Simulation summary

Pd2PtAg5 (space group Pbam) / r2SCAN meta-GGA / field gradient Vzz (Pd): 1.35 ×10²¹ V/m² / field gradient's asymmetry (Pd): 0.37 / quadrupole coupling size (Pd): 21.5 MHz / highest NQR line (Pd): 6.30 MHz
Ca3Al2Ge2 (space group Immm) / r2SCAN meta-GGA / shear modulus: 37.6 GPa / Young's modulus: 90.5 GPa / Poisson ratio: 0.20 / density: 3.05 g/cm³ / hydrostatic bulk modulus: 49.8 GPa / universal anisotropy index: 0.27
Nd2MgFeO6 (space group P21/c) / r2SCAN+U / formation energy: -2.94 eV/atom
FeCo6 (space group I4/mmm) / r2SCAN meta-GGA / interband ε2 (3 eV): 18 / interband ε2 (5 eV): 4.3
Sc3RhO6 (space group R-3) / r2SCAN shifted to the HSE06 gap / refractive index at long wavelengths: 2.12 / electronic permittivity: 4.50 / refractive index at 589 nm: 2.17 / birefringence at long wavelengths: 0.012 / birefringence at 589 nm: 0.012 / Abbe number: 30
ZnIn2Ga2 (space group R-3m) / r2SCAN meta-GGA / mean Bader basin volume (Zn): 16.6 Å³ / mean Bader basin volume (In): 24.4 Å³ / mean Bader basin volume (Ga): 20.1 Å³
Sr3MgNb2O9 (space group P-3m1) / r2SCAN meta-GGA / bulk modulus: 151 GPa
C12H36AlCl3O6S6 (space group R-3) / r2SCAN+rVV10 / hole mass (in the ab plane): 24 m_e / hole mass (along c): 15 m_e
YCo2Al3 (space group Cmcm) / r2SCAN meta-GGA / electrons per atom (filled shells, Y 4d): 2.1 / band centre from the Fermi level (filled shells, Y 4d): -2.19 eV / electrons per atom (filled shells, Co 3d): 8.0 / band centre from the Fermi level (filled shells, Co 3d): -1.65 eV / electrons per atom (filled shells, Al 3p): 2.3 / band centre from the Fermi level (filled shells, Al 3p): -3.24 eV
RbNiRhBr6 (space group P312) / r2SCAN+U+rVV10 / calculated least direct gap: 2.01 eV
CoRh6Pt (space group C2/m) / r2SCAN meta-GGA / mean Bader charge (Co): 0.49 e / mean Bader charge (Rh): -0.03 e / mean Bader charge (Pt): -0.33 e
Ca2NiPoO6 (space group P21/c) / r2SCAN+U / energy above hull: 17 meV/atom / density: 5.98 g/cm³ / formation energy with spin-orbit coupling: -1.939 eV/atom
CaScAu4Zn2 (space group R-3m) / r2SCAN meta-GGA (remark: metallic, and in good metals electrons carry most of the heat) / bulk over shear modulus: 3.21 / longitudinal sound speed: 3.09 km/s / transverse sound speed: 1.45 km/s / mean sound speed: 1.63 km/s / Debye temperature: 182 K / minimum lattice thermal conductivity: 0.47 W/(m K)
CaCo2B6 (space group Immm) / r2SCAN meta-GGA / absorption of a small sphere in water (400 to 700 nm): 17 μm²/μm³ / absorption of a small sphere in water (700 to 1350 nm): 4.6 μm²/μm³
YSc2Rh9 (space group R-3m) / r2SCAN meta-GGA / nearest neighbours (Rh–Rh): 2.56 Å / nearest neighbours (Sc–Rh): 2.94 Å / nearest neighbours (Y–Rh): 2.97 Å
ErOs2 (space group P63/mmc) / r2SCAN meta-GGA / mean Bader charge (Er): 1.59 e / mean Bader charge (Os): -0.80 e
GaSn2Ge (space group I-42d) / r2SCAN meta-GGA / nearest neighbours (Ga–Sn): 2.66 Å / nearest neighbours (Sn–Ge): 2.66 Å
Fe3Co (space group P4/nmm) / r2SCAN meta-GGA / colour CIELAB (L*): 78 / colour CIELAB (a*): 0.00 / colour CIELAB (b*): 2 / colour CIELAB (C*): 2
Na3Cr2ZrS6 (space group C2/m) / r2SCAN meta-GGA / resistivity times mean free path along worst axis: 222 ×10⁻¹⁶ Ω m²
Ca2TaWN5 (space group Cmc21) / r2SCAN shifted to the HSE06 gap / calculated onset above band gap: 0.14 eV / onset of direct absorption at 10 per μm: 2.95 eV / direct absorption at 589 nm: 0.00 per μm / efficiency of an ideal solar cell 0.5 μm thick by direct absorption: 7.6 %
LaFeNi2 (space group P63/mmc) / r2SCAN meta-GGA / field gradient Vzz (La): -11.6 ×10²¹ V/m² / field gradient's asymmetry (La): 0.00 / quadrupole coupling size (La): 57.6 MHz / highest NQR line (La): 12.4 MHz / field gradient Vzz (Fe): 7.58 ×10²¹ V/m² / field gradient's asymmetry (Fe): 0.00
SrPdAu2Ge (space group Imm2) / r2SCAN meta-GGA / elastic constant (C11): 101 GPa / elastic constant (C12): 60.9 GPa / elastic constant (C13): 86.6 GPa / elastic constant (C22): 109 GPa / elastic constant (C23): 86.4 GPa / elastic constant (C33): 129 GPa
BaNiSi3 (space group I4mm) / r2SCAN meta-GGA / states at the Fermi level: 0.36 per eV per atom
Hf3MnAl3Ge2 (space group P-62m) / r2SCAN meta-GGA / sizes of spin moments (with spin-orbit coupling, Mn): 0.93 μB